DFT results

Compound  System  Theory  Remark  O 1s binding energy shift in the initial-state approximation, relative to the O mean in the pristine film [eV]  O 1s binding energy shift without final-state effects, relative to the same atom in the absence of the defect [eV]
amorphous Ga-Zn-O with Ga:Zn = 2:1  O atom (neighbours Ga at 1.81 Å (which has 4 O), Ga at 1.91 Å (5 O), Zn at 1.93 Å (4 O); 3.1 Å from the defect) at interstitial H (charge -1; as H on metal; nearest metals Ga at 1.6 Å, Zn at 1.8 Å, Zn at 3.0 Å, Ga at 3.4 Å and Ga at 3.4 Å)  r2SCAN  not checked against measurements; a learned potential made the glass; usually not the lowest form at this charge; without the cell's charged background, about 0.2 eV higher per unit of positive charge; with the core hole its sign may differ  -0.39  -0.64
amorphous oxide with a metal composition of In:Ga:Zn = 4:1:1  O atom (bonded to 1 In, 1 Ga and 1 Zn; 3.22 Å from the defect) at an O vacancy holding two H (charge 0; as two H on metals; the missing O was bonded to 3 In and 1 Zn; nearest metals In at 2.2 Å, Zn at 2.2 Å, In at 2.3 Å, In at 2.5 Å and Ga at 3.2 Å)  r2SCAN  not checked against measurements; a learned potential made the glass; with the core hole its sign may differ  0.37  0.07
amorphous In-Zn-O with In:Zn = 2:1  O atom (bonded to 3 In; 3.01 Å from the defect) at an O vacancy (charge +2; the missing O was bonded to 3 In; nearest metals In at 2.0 Å, In at 2.3 Å, Zn at 3.3 Å, In at 3.3 Å and In at 3.6 Å)  r2SCAN  not checked against measurements; a learned potential made the glass; the structure isn't a minimum in HSE06; includes a lasting rearrangement of the glass; without the cell's charged background, about 0.2 eV higher per unit of positive charge; with the core hole its sign may differ  0.41  0.31
amorphous In-Ga oxide (In:Ga = 1:5)  O atom (bonded to 3 Ga; 3.08 Å from the defect) at an O vacancy holding two H (charge 0; as two H on metals; the missing O was bonded to 3 Ga; nearest metals Ga at 1.9 Å, Ga at 1.9 Å, Ga at 2.1 Å, Ga at 3.1 Å and Ga at 3.6 Å)  r2SCAN  not checked against measurements; a learned potential made the glass; with the core hole its sign may differ  -0.26  -0.24
amorphous oxide with a metal composition of In:Ga:Zn = 3:2:1  O atom (bonded to 3 In and 1 Zn; 3.15 Å from the defect) at an O vacancy (charge +2; the missing O was bonded to 2 In, 1 Ga and 1 Zn; nearest metals In at 2.3 Å, In at 2.3 Å, Ga at 2.3 Å, Zn at 2.4 Å and Ga at 3.6 Å)  r2SCAN  not checked against measurements; a learned potential made the glass; includes a lasting rearrangement of the glass; without the cell's charged background, about 0.2 eV higher per unit of positive charge; with the core hole its sign may differ  0.08  -0.07
amorphous oxide with a metal composition of In:Ga:Zn = 5:1:6  O atom (neighbours In at 2.03 Å (which has 5 O), In at 2.06 Å (5 O), In at 2.10 Å (5 O); 2.82 Å from the defect) at an O vacancy holding one H (charge +1; as H on metal; the missing O was bonded to 3 In; nearest metals In at 2.1 Å, In at 2.3 Å, In at 2.5 Å, Zn at 3.4 Å and In at 3.5 Å)  r2SCAN  not checked against measurements; a learned potential made the glass; without the cell's charged background, about 0.2 eV higher per unit of positive charge; with the core hole its sign may differ  -0.14  0.54
amorphous Ga-Zn-O with Ga:Zn = 5:1  O atom (of a hydroxyl; neighbours Ga at 1.83 Å (which has 4 O), Ga at 2.06 Å (5 O); H at 0.973 Å; 0.97 Å from the defect) at interstitial H (charge +1; as a hydroxyl; nearest metals Ga at 2.4 Å, Zn at 2.6 Å, Ga at 2.6 Å, Zn at 3.1 Å and Ga at 3.1 Å)  r2SCAN  not checked against measurements; a learned potential made the glass; includes a lasting rearrangement of the glass; without the cell's charged background, about 0.2 eV higher per unit of positive charge; with the core hole its sign may differ  0.70  0.66
low-density a-InGaZnO<sub>4</sub> (ρ = 5.24 g/cm³)  O atom (bonded to 1 Ga and 2 Zn; 3.24 Å from the defect) at an O vacancy with one H 3.1 Å away (charge -1; as H on metal; the missing O was bonded to 1 In, 2 Ga and 1 Zn; the metals nearest to the vacant site are Zn at 1.6 Å, In at 2.0 Å, Ga at 2.3 Å, In at 3.2 Å and Ga at 3.4 Å)  r2SCAN  not checked against measurements; a learned potential made the glass; it may ionize in a larger cell; metals trap two of the electrons, and in HSE06 such forms are almost never as stable as charge +1; without the cell's charged background, about 0.2 eV higher per unit of positive charge; with the core hole its sign may differ  -0.10  -0.17